Simulation summary

r²SCAN run on FeMoTa2 (110) (space group Fm-3m, No. 225), 6.6 Å thick layer (remark: doubtful) finished: N(E) within ~0.2 eV of E_F = 0.884 states/eV per atom
r2SCAN+rVV10 run on Al2Co3Mo3 (10-10) (space group R32, No. 155), 6.0 Å thick layer (remark: doubtful: it includes the strain energy of another functional's geometry) finished: surface energy per unit area = 2.70 J m-2
PBEsol+DMFT run on BaCo2O8P2 (space group P-3, No. 147) finished: maximum long-time d-shell magnetic moment in the paramagnetic phase = 2.875 μB, largest instantaneous d-shell magnetic moment = 2.896 μB
r2SCAN+rVV10 run on CoIr8Rh2 (100) (space group C2/m, No. 12), 13.2 Å thick layer (remark: doubtful: it includes the strain energy of another functional's geometry) finished: surface energy per unit area = 3.43 J m-2
HSE06 run on ordered Sn0.5Ge0.5Se (space group P2_1/c, No. 14), atomically thin sheet, 1L finished: IP = 4.91 eV
EAM (force field) run on Ti6MoCu (space group I4/mmm) (remark: doubtful: it relaxed to a cell whose proportions differ from the given one's by over 8%) finished: volume = 16.8 Å^3/atom
r²SCAN run on Al5As4Ga3P4 (space group P1, No. 1), Sn at the Ga position (site 3 of 3), site fraction 1/6 finished: a-axis lattice constant = 3.989 Å, cell length b = 8.805 Å, lattice constant c = 10.45 Å, average distance from the dopant site to its 4 nearest neighbors = 2.601 Å, per-atom volume change ΔV/V_0 = 1.657 %
r²SCAN run on Cd2PbSeTe2 (010) (space group Cm, No. 8), 4.5 Å thick layer finished: IP = 5.52 eV
r2SCAN+D3(BJ) run on PdPt2Se3Te3 (space group P31m, No. 157) finished: volume = 22.3 Å^3/atom
HSE06 run on Sc3Zn9Al2 (space group C2/m), Nb substituting for Sc (12-fold site), 1 in 6 finished: N(E) within ~0.4 eV of E_F = 0.360 states/eV per atom
r²SCAN run on AlAu5Pd6 (001) (space group Immm, No. 71), 18.7 Å thick layer finished: workfunction = 5.09 eV
r²SCAN run on NbRhRuSc (110) (space group F-43m, No. 216), 11.2 Å thick layer finished: surface energy per unit area = 1.78 J m-2
BEEF-vdW run on CuNi3SbSn2 (010) (space group Cm, No. 8), 9.9 Å thick layer finished: workfunction = 4.73 eV
PBEsol run on BFeIr, (100)-oriented film, ≈8-Å-thick layer with the outermost Fe substituted by Co, indices in the ordered crystal's lattice basis finished: N(E) within ~0.2 eV of E_F = 0.658 states/eV per atom, spin polarization P close to the Fermi level = -40.02 %, maximum local spin moment = 2.454 μB
PBEsol run on AsNiTi2 (001) (space group P2_1/m, No. 11), 13.1 Å thick layer finished: surface energy per unit area = 2.03 J m-2
HSE06 run on O3SrW (space group Imma, No. 74) (remark: doubtful: it includes the strain energy of another functional's geometry) finished: formation energy = -2.33 eV atom⁻¹
vdW-DF-cx run on Cu3SbSe4 (space group I-42m), Te substituting for Sb, 1 in 4 finished: N(E) within ~0.4 eV of E_F = 0.403 states/eV per atom
EAM (force field) run on Ag3Pt (space group P-6m2, No. 187) finished: bulk modulus B = 135 GPa
OFR2 run on Rh2NiAl (space group Fm-3m) finished: net spin moment = 0.49 Bohr magnetons per atom
HSE06+D3(BJ) run on orthorhombic SiSe2 (space group Ibam), Pt substituting for Si, 1 in 12 (remark: doubtful: it includes the strain energy of another functional's geometry) finished: substitutional energy = 2.67 eV
MACE-MPA-0 (machine-learned potential) run on NbPt5V4 (space group P4/mmm, No. 123) finished: elastic constant C44 = 144.0 GPa, Voigt-Reuss-Hill Poisson ratio ν_VRH = 0.286, longitudinal sound velocity v_l (polycrystalline) = 5.326 km/s, aggregate shear-wave velocity V_S = 2.915 km/s, Debye temperature from elastic constants = 395.0 K
r²SCAN run on As3MgRh4Sr2 (space group C222, No. 21), Al at the As position (4-fold site), site fraction 1/9 finished: N(E) within ~0.4 eV of E_F = 0.525 states/eV per atom
BEEF-vdW run on Au3V (100) (space group P4/nmm, No. 129), 9.3 Å thick layer (remark: doubtful: it includes the strain energy of another functional's geometry) finished: surface energy per unit area = 1.04 J m-2
LDA run on Sc8AgGa2 (space group C2/m), (110) surface, 13.3 Å film finished: calculated VBM–CBM gap = 0.00 eV
r²SCAN run on GaInO3 II, Al at the Ga position, x_Al = 25% finished: calculated maximum bandgap in the neighbourhood of the Fermi energy = 2.259 eV, calculated HOMO-LUMO gap = 2.259 eV; vs experimental value: undoped GaInO3 (β-Ga2O3 type, C2/m): band gap 3.3 eV (approximate)
PBEsol run on Co5Pt2 (space group C2/m, No. 12) finished: shortest interatomic contact = 2.507 Å
PBEsol run on CdS3Se3Zn5 (space group Cm, No. 8), neutral missing Se atom (site 2 of 3), simulation box of 36 atoms finished: calculated maximum bandgap in the neighbourhood of the Fermi energy = 1.746 eV, calculated HOMO-LUMO gap = 1.746 eV
rVV10 run on PdTe6V2 (space group C2/m, No. 12) finished: lowest zone-centre optic mode frequency (negative when imaginary) = 48.45 cm⁻¹
PET-OMAD-S (machine-learned potential) run on SrPb4Se5 (space group Immm), (010) surface, 9.2 Å film finished: surface energy per unit area = 0.30 J m-2
PBEsol run on Zr2TiNb2N5 (space group I4mm), (110) surface, 6.6 Å film (remark: doubtful: the cell's symmetry or starting geometry may have kept it from a lower structure) finished: workfunction = 2.67 eV
PBEsol run on Cu2GeMgSe4 (space group I-42m, No. 121) (remark: without LO-TO splitting) finished: highest optical phonon frequency at Γ = 285 cm⁻¹
r²SCAN run on Si3Y5 (space group P6_3/mcm, No. 193), Mn at the Si position, site fraction 1/12 finished: substitutional energy = 2.70 eV